Simulation summary

We ran ωB97M-V/C-PCM//B3LYP-D4 on F⁻ attack with NH4⁺ on the Ge-Ge bond of GeH(OH)2-GeH3 in aqueous solution (germanium cluster model) (1 M pre-complexed etchant, +3 explicit H2O, direct reaction, no adduct formed) (remark: this method missed its lab check; the change with temperature is unreliable; ωB97M-V's barriers for Ge and SiGe are far above those from measured etch rates) and found that its log10 of the Eyring rate constant per bond (s⁻¹) at 80 °C and 1 M preassociated etchant is -5.7.
When an extra Ti atom in amorphous La2O3 (Fermi level at mid-gap) is calculated with HSE06 on r²SCAN geometries (remark: not checked against measurements; a learned potential made the glass; this method may prefer other sites), the charge state with the lowest formation energy is 4 e.
When In-doped Ir Σ5 (310)[001] symmetric tilt grain boundary (fcc) (Ir substitutional site, 2.3 Å off the boundary plane, 1 solute/0.94 nm²) is calculated with r2SCAN (remark: this method missed its lab check), the ΔE_seg (bulk Ir substitutional reference, negative = exothermic segregation) is -0.29 eV.
When one Ne atom in Sc2O3 in non-crystalline form is calculated with r²SCAN on r²SCAN+rVV10 geometries (remark: not checked against measurements; a learned potential made the glass; in some cells one of the path's saddles is unconfirmed, so the barrier may be too low, or a lower path may be missing, or the gas only turns or shifts at the saddle), the median percolation barrier for permeation through 5 glass cells, each measured from the free gas is 2.72 eV and the median Ea for diffusion (highest transition state on the easiest route through the glass vs. the most stable site, n = 5 cells) is 1.79 eV.
We ran r²SCAN+rVV10 on the etch step *TiF2 + HF(g) → *TiF2-F + H (on 1 O) (HF splitting its H-F bond) on fluorinated anatase TiO2(101) carrying 5.2 on-top (terminal) and 5.2 bridging F per square nanometre (in-plane cell area of 1.16 nm²) (remark: charges from the smooth valence density) and found that its summed Bader partial charge of the atoms supplied by the gas (transition state) is 0.00 e and its sum of the Bader charges of the atoms from the gas phase (products adsorbed) is 0.11 e.
When a substrate-free HfO2 film with a thickness of 8 cation layers, cut parallel to the (101) plane of the polar Pca21 crystal (polar axis ∥ c, double-sided HF adsorption at 3 per 36 Å² per face) is calculated with r²SCAN+rVV10 (remark: not checked against measurements; it may have no barrier to the lower form; only metastable), the polar displacement of cations relative to anions at the film center, toward the positive surface is 0.065 Å.
We ran r²SCAN+rVV10 on the reaction Ge-S + HCl → Ge-Cl + H-S of one molecule with one Ge-S bond in GeS2 in non-crystalline form (bare site, one Ge–S bond (2.34 Å, Ge–S–Ge angle 83°) chosen for a low-lying TS, with 2 S around the Ge to be attacked and 2 Ge around the leaving S) (remark: a learned potential made the glass) and found that its Bader charge on the attacked Ge atom is 0.88 e and its atoms-in-molecules (AIM) net charge of the leaving sulfur is -0.77 e.
When a P(i) center in tetraboron carbide (Cm) is calculated with r²SCAN with HSE06 band edges (remark: a lower state may be missing; an unsure finite-size correction; the host's gap may be too narrow), the transition level (+3/+1) above Ev is 0.48 eV and the transition level (+3/+1) below Ec is 3.31 eV.